Formula; System; Method; Remark; Hf Bader charge (ground state) [e]; q_Bader(Hf) with the core hole (hole charge included) [e]
surface-fluorinated (-111)-oriented monoclinic HfO2 (fluorine areal density 18.3 nm⁻²); "surface Hf atom (bonded to 3 O and 4 F, and to O of the adsorbate; 2.1 Å below the adsorbate-free surface's top heavy atom) beside intact adsorbed MoO2Cl2, 0.76 nm⁻² coverage"; r2SCAN on r2SCAN+rVV10 geometries; "the surface is metastable, as it has a lower form; a bond of the surface opens"; 2.73; 2.92